Computed values

A surface Ge atom (bonded to 4 Ge; 2.0 Å below the surface's top heavy atom; one of 12 alike) of H-terminated Ge(110) (one H per top-layer Ge atom) was studied in r²SCAN on r²SCAN+rVV10 geometries, where its ground-state q_Bader(Ge) equals 0.00 e and its final-state Bader charge of Ge, including the core-hole charge equals -0.36 e.